First-principles data

formula & space group & system & method & remark & result \\
\hline
CaNi$_2$Sn$_2$O$_7$ & No. 139 & - & PBEsol+DMFT & not the ground state & largest lasting moment of a d shell in the paramagnet 1.887 μB; largest instantaneous moment of a d shell 1.916 μB \\
MnPbAl$_2$ & No. 139 & with the lattice vectors of MnGaAl$_2$ & PBEsol+DMFT & - & largest lasting moment of a d shell in the paramagnet 1.636 μB; largest instantaneous moment of a d shell 2.364 μB; mass enhancement of the quasiparticles 3.080 \\
LaFe$_2$Ga$_2$ & No. 139 & - & PBEsol+DMFT & - & largest lasting moment of a d shell in the paramagnet 1.990 μB; largest instantaneous moment of a d shell 2.461 μB; mass enhancement of the quasiparticles 4.978 \\
TiGa & No. 63 & - & PBEsol+DMFT & - & largest lasting moment of a d shell in the paramagnet 0.166 μB; largest instantaneous moment of a d shell 1.656 μB; mass enhancement of the quasiparticles 1.204 \\
ZrRuNiGa & No. 216 & - & PBEsol+DMFT & - & largest lasting moment of a d shell in the paramagnet 0.113 μB; largest instantaneous moment of a d shell 1.456 μB; mass enhancement of the quasiparticles 1.230 \\
Sr$_2$CrNbO$_6$ & No. 12 & +3% [010] uniaxial strain & PBEsol+DMFT & not the ground state & largest lasting moment of a d shell in the paramagnet 2.886 μB; largest instantaneous moment of a d shell 3.044 μB \\
ZrTiSi & No. 139 & -1.2% (001) biaxial strain & PBEsol+DMFT & - & largest lasting moment of a d shell in the paramagnet 0.275 μB; largest instantaneous moment of a d shell 1.657 μB; mass enhancement of the quasiparticles 1.215 \\
HfTiNb6 & Cmmm & - & PBEsol+DMFT & - & largest lasting moment of a d shell in the paramagnet 0.267 μB; largest instantaneous moment of a d shell 1.762 μB; mass enhancement of the quasiparticles 1.134 \\
CrMoIr$_8$ & No. 83 & - & PBEsol+DMFT & - & largest lasting moment of a d shell in the paramagnet 1.393 μB; largest instantaneous moment of a d shell 2.441 μB; mass enhancement of the quasiparticles 1.455 \\
MgCuF4 & P21/c & - & PBEsol+DMFT & - & largest lasting moment of a d shell in the paramagnet 0.969 μB; largest instantaneous moment of a d shell 0.986 μB \\
CoAuAg2 & R3m & on the lattice of PtAuAg2 & PBEsol+DMFT & - & largest lasting moment of a d shell in the paramagnet 1.807 μB; largest instantaneous moment of a d shell 1.938 μB \\
Mn$_2$Al & No. 69 & - & PBEsol+DMFT & - & largest lasting moment of a d shell in the paramagnet 0.312 μB; largest instantaneous moment of a d shell 1.995 μB; mass enhancement of the quasiparticles 1.451 \\
YRu$_2$Zn$_2$C & No. 123 & - & PBEsol+DMFT & - & largest lasting moment of a d shell in the paramagnet 0.069 μB; largest instantaneous moment of a d shell 1.461 μB; mass enhancement of the quasiparticles 1.086 \\
VSe & No. 187 & - & PBEsol+DMFT & - & largest lasting moment of a d shell in the paramagnet 0.560 μB; largest instantaneous moment of a d shell 2.045 μB; mass enhancement of the quasiparticles 1.547 \\
PdNiSn$_4$ & No. 123 & - & PBEsol+DMFT & - & largest lasting moment of a d shell in the paramagnet 0.056 μB; largest instantaneous moment of a d shell 0.962 μB; mass enhancement of the quasiparticles 1.083 \\
NbIrTiAl & No. 216 & - & PBEsol+DMFT & not the ground state & largest lasting moment of a d shell in the paramagnet 1.091 μB; largest instantaneous moment of a d shell 1.893 μB; mass enhancement of the quasiparticles 1.884 \\
NbZn3Pt4 & I4/mmm & - & PBEsol+DMFT & - & largest lasting moment of a d shell in the paramagnet 0.318 μB; largest instantaneous moment of a d shell 1.720 μB; mass enhancement of the quasiparticles 1.119 \\
defect chalcopyrite MnGa$_2$S$_4$ & - & -3% (001) biaxial strain & PBEsol+DMFT & - & largest lasting moment of a d shell in the paramagnet 4.765 μB; largest instantaneous moment of a d shell 4.790 μB \\
hexagonal Fe$_3$Sn & - & -1.2% (0001) biaxial strain & PBEsol+DMFT & - & largest lasting moment of a d shell in the paramagnet 1.846 μB; largest instantaneous moment of a d shell 2.356 μB; mass enhancement of the quasiparticles 4.949 \\
TiTe2 & P63mc & +1.5% biaxial strain in the (0001) plane & PBEsol+DMFT & - & largest lasting moment of a d shell in the paramagnet 0.120 μB; largest instantaneous moment of a d shell 1.534 μB; mass enhancement of the quasiparticles 1.161 \\
WRuIrCo & No. 47 & - & PBEsol+DMFT & - & largest lasting moment of a d shell in the paramagnet 0.124 μB; largest instantaneous moment of a d shell 1.519 μB; mass enhancement of the quasiparticles 1.200 \\
TiSe & No. 194 & -0.5% [0001] uniaxial strain & PBEsol+DMFT & - & largest lasting moment of a d shell in the paramagnet 0.198 μB; largest instantaneous moment of a d shell 1.653 μB; mass enhancement of the quasiparticles 1.296 \\
BaMgAu$_2$V$_2$O$_8$ & No. 147 & - & PBEsol+DMFT & - & largest lasting moment of a d shell in the paramagnet 0.077 μB; largest instantaneous moment of a d shell 1.492 μB \\
Er2Ni2Sn & Immm & - & PBEsol+DMFT & not the ground state & largest lasting moment of a d shell in the paramagnet 0.044 μB; largest instantaneous moment of a d shell 0.990 μB; mass enhancement of the quasiparticles 1.141 \\